First-principles data

When the complexation equilibrium [CoCl$_4$(H$_2$O)$_2$]⁻(aq) + Cl⁻(aq) ⇌ [CoCl$_5$(H$_2$O)]²⁻(aq) + H$_2$O is calculated with r2SCAN-D4/SMD//B3LYP-D4 with 12 explicit outer waters (remark: the same calculation in ωB97M-V/SMD missed its lab check; the method's mean absolute error on like measurements is 1.9 log units; a closed shell was kept, though an open one is lower; a species may have a lower form), the binding constant expressed as log10 K at 25 °C is -6.0.

We ran ωB97M-V//r2SCAN+rVV10 on the reaction Si-H* + HfCp(OMe)3 → Si-OMe* + HfH(C5H5)(OMe)2 (HfCp(OMe)3 = (cyclopentadienyl)trimethoxohafnium) on Si(100)-(2×1), with one H on each dimer atom (1.18 nm² cell) (remark: r2SCAN+rVV10 missed its lab check on barriers; the saddle covers only part of the step) and found that its activation energy from the adsorbed state is 0.70 eV and its E$_{TS}$ relative to the separated reactants is 0.04 eV.

When the second transition state in the aqueous cleavage of the Si-O bond of Si(CH3)(OH)2-OSiH3 (a cluster model of a low-k organosilicate) by OH⁻ (3 further explicit waters, etchant at 1 mol/L, associative path; at this point: Si-O breaks) is calculated with ωB97M-V/SMD//B3LYP-D4, the Wiberg bond order (WBO) of the silicon–oxygen bond to the leaving group is 0.24, the charge of the central Si in Knizia's intrinsic atomic orbital scheme is 1.78 e and the IAO charge on the leaving O is -1.06 e.

We ran HSE06 on r2SCAN geometries on an O atom (bonded to 4 Zn at 1.95 to 2.04 Å) in a-Ga-Zn-O (cation ratio Ga:Zn = 1:5) (pristine structure from quench run 2) (remark: such values missed their lab check; a learned potential made the glass) and found that its ¹⁷O quadrupolar coupling constant C_Q is 2.87 MHz.

We ran HSE06 on r2SCAN geometries on an In atom (bonded to 4 O; to 5 O without the defect; 2.80 Å from the defect) at an O vacancy holding one H (charge +1; as H on metal; the missing O was bonded to 2 In, 1 Ga and 1 Zn; nearest metals Ga at 1.7 Å, In at 2.4 Å, Zn at 2.6 Å, In at 2.8 Å and Zn at 3.2 Å) in am-InGaZnO$_4$ (remark: such values missed their lab check, which had only other elements; a learned potential made the glass) and found that its C_Q (e²qQ/h) of ¹¹⁵In is -119 MHz.

We ran transition-state theory with Eckart tunneling on PBE0-D3(BJ)//ωB97X-D3(BJ) on the gas-phase reaction HfCp2Cl2 + SiH3NHSiH3 → Hf(N(SiH3)2)CpCl2 + CpH (second reactant: a molecular model of an imide bridge; surface modeled: silicon nitride) (remark: not checked against measurements) and found that its log10(k$_∞$/cm³ molecule⁻¹ s⁻¹) at 100 °C is -32.1, its log10(k$_∞$/cm³ molecule⁻¹ s⁻¹) at 200 °C is -28.8, its log10(k$_∞$/cm³ molecule⁻¹ s⁻¹) at 300 °C is -26.6 and its log10(k$_∞$/cm³ molecule⁻¹ s⁻¹) at 400 °C is -25.0.

We ran rev-vdW-DF2 on the CH$_3$ adlayer on the Si-terminated NiSi$_2$(111) surface (slab area 1.15 × 10⁻¹⁴ cm² per cell) (remark: may be far too high, as forms that rebuild the surface were set aside) and found that its φ (coverage 10.4 nm⁻²) is 3.72 eV and its mean net charge per adsorbate from Bader analysis, coverage 10.4 per nm² is -0.54 e.

We ran LAK on r2SCAN geometries on crystalline Si$_3$Ge (P-4m2) with 2.5×10²⁰ cm⁻³ of Al impurities at 0.694% Si-site occupancy (ordered alloy, periodic array of neutral dopants, site beside 2 Si and 2 Ge, at the undoped r2SCAN lattice, site symmetry mm2, no spin-orbit coupling) (remark: not checked against measurements; another form is close in energy, and other methods may prefer it) and found that its Fermi level penetration into the valence band (rigid bands of the pure host, same hole density) is 0.143 eV and its density of states at E$_F$ with the host bands unperturbed and E$_F$ shifted to give the same hole concentration is 2.9e+21 per eV per cm³.

We ran r2SCAN on r2SCAN+rVV10 geometries on Ge(100)-(2×1) with two Cl atoms per dimer, one at each end and found that its high-frequency dielectric constant along the surface normal at the centre of a thin slab is 14.2.

We ran r2SCAN+rVV10 on the reaction Zr* + 4 F* + HI(g) → Zr vacancy + ZrF3I(g) + HF(g) at a top Zr atom (originally bonded to already come out onto the surface, 6.4 Å from its site, and has 6 F) on fluorinated monoclinic ZrO2(-111), with 18.0 F per nm² (in a rebuilt form of the surface, 1.33 nm² cell) (remark: this method missed its lab check on which materials etch; the surface has many rebuilt forms, and lower ones may exist; the surface is metastable, as it has a lower form) and found that its overall energy of reaction per atom etched is 2.83 eV.

We ran ωB97M-V/SMD//B3LYP-D4 on HF-mediated Si–O cleavage in the Si(OH)$_3$-OAs(OH)$_2$ model of arsenic-doped oxide in aqueous solution (associative attack at 1 molar etchant, with 3 more water molecules included explicitly) (remark: this method missed its lab check) and found that its maximum Gibbs energy rise from the reactants or any minimum to a later transition state at 25 °C is 48.5 kJ/mol, its log10(k$_{Eyring}$/s⁻¹) per bond at 25 °C with 1 mol/L etchant is 4.3 and its base-10 logarithm of the second-order rate constant per bond in L/(mol·s) from the Eyring equation at 25 °C and infinite dilution is 4.3.

When iron on the silicon site (FeSi) in low quartz (SiO$_2$) (charge -2, spin 2, about C2 symmetry, nucleus: Fe with 4 O at 1.95 Å, part of the defect and with the most spin) is calculated with DD-PBE0 on HSE06 geometries (remark: transition-metal guests' couplings missed their lab check; the orbital term is left out, and may be large), the isotropic hyperfine constant a of iron-57 is -21.5 MHz and the b(⁵⁷Fe) in A∥ = a + 2b is 6.09 MHz.

We ran LC-ωPBE-D3(BJ)/SMD//B3LYP-D4 on the aqueous cleavage of the Si-O bond of SiF3-OSi(CH3)3 (a cluster model of a silylated oxide or low-k film) by HF with H3O⁺ (associative route in 1 M pre-associated etchant with 3 extra explicit solvent waters) (remark: this method missed its lab check; the change with temperature is unreliable) and found that its base-10 logarithm of the per-bond Eyring rate in s⁻¹ at 80 °C and a pre-associated etchant concentration of 1 mol L⁻¹ is 2.4.

When the reaction La(SH)(g) + e⁻ → La⁺(g) + SH(g) + 2e⁻ is calculated with r2SCAN-D4//ωB97X-D3(BJ) (remark: not checked against measurements; an atom's spin-orbit lowering may be too small), the thermodynamic threshold (T = 0 K) is 9.31 eV.

When CH$_2$CHC* dissociation to CHCHC* + H* at the (111) surface of nickel is calculated with rev-vdW-DF2 (remark: not checked against measurements), the energy change of the surface reaction, each species adsorbed on its own is -0.06 eV.

We ran PBEsol (partly with r2SCAN force constants) + T-matrix and Boltzmann transport on silver on the carbon site (AgC) in 4H-SiC [P6$_3$mc, No. 186] (4H polytype, C(h) site, q = +3, no phonon-carrier scattering, defect concentration 1×10²⁰ cm⁻³, directionally averaged) (remark: the same calculation in r2SCAN missed its lab check on dopants that give free carriers; from a small supercell, whose images affect the defect strongly) and found that its κ$_L$ (300 K, defect mass perturbation only) is 156 W/m·K.

We ran LAK on r2SCAN geometries on an O atom (bonded to 2 In and 2 Zn at 1.99 to 2.30 Å) in a-In-Zn-O (cation ratio In:Zn = 1:3) (pristine structure from quench run 4) (remark: such values missed their lab check; a learned potential made the glass) and found that its ¹⁷O quadrupolar coupling constant C_Q is 1.86 MHz.

When the decomposition of chemisorbed or physisorbed CH$_3$C(CH$_3$)NC(CH$_3$)N to surface-bound CH$_3$C(CH$_2$)NC(CH$_3$)N and H on Al/Ni-terminated NiAl(110) is calculated with harmonic transition-state theory on r2SCAN+rVV10//rev-vdW-DF2 (remark: the same calculation in rev-vdW-DF2 missed its lab check on barriers), the log10 of the rate constant of the forward reaction in s⁻¹ at 200 °C is 6.7, the log10 of the rate constant of the forward reaction in s⁻¹ at 300 °C is 7.8, the log10 of the rate constant of the forward reaction in s⁻¹ at 400 °C is 8.6 and the base-10 logarithm of the per-site reverse rate constant in s⁻¹ at 300 °C and unit coverages is 6.5.

We ran ωB97M-V//ωB97X-D3(BJ) on dissociative electron attachment to gas-phase CF$_2$I yielding I⁻ and CF$_2$ (remark: not checked against measurements) and found that its thermodynamic threshold (T = 0 K) is -2.30 eV.

We ran r2SCAN with HSE06 band edges + a polaron self-interaction correction on beryllium on the gallium site (BeGa) in beta-Ga$_2$O$_3$ [C2/m, No. 12] (Wyckoff letter i, multiplicity 4, bonded to 4 O, mean bond length 1.85 Å) (remark: the host's gap may be too narrow; the carriers probably lie mostly on the host's atoms; this method missed its lab check) and found that its trap level E$_t$ − E$_v$ (0/-) is 1.60 eV and its trap depth E$_c$ − E$_t$ (0/-) is 2.60 eV.

We ran DFT-PBEsol on MoPt$_2$ [Immm, No. 71] (remark: not checked against measurements; the lattice has imaginary phonons at 295 K in one or more functionals) and found that its a-axis Drude plasma energy squared is 63.8 eV², its square of the intraband plasma energy along the b axis is 26.7 eV² and its c-axis Drude plasma energy squared is 19.6 eV².

When the gas-phase dissociative electron attachment e⁻ + Ta(O)Me3 → TaMe3⁻ + O is calculated with ωB97M-V//ωB97X-D3(BJ) (remark: not checked against measurements; a ground state's spin is unsure), the thermodynamic threshold (T = 0 K) is 8.32 eV.

We ran r2SCAN on r2SCAN+rVV10 geometries on one CH4 molecule in hydrogenated amorphous silicon (a-Si:H) containing 10% hydrogen (H$_{12}$Si$_{108}$ supercell) (at the minimum-energy site of one simulation cell, centre 2.25 Å from the closest atom of the guest-free glass, closest contact H···H = 2.07 Å) (remark: not checked against measurements; a learned potential made the glass) and found that its E$_{sol}$ (vs. free gas, < 0 if bound) is 0.33 eV.

We ran DFT-r2SCAN on CaZn2Si2 [I4/mmm] (r2SCAN structure) and found that its mean Fermi velocity v$_F$ is 9.24 ×10⁵ m/s.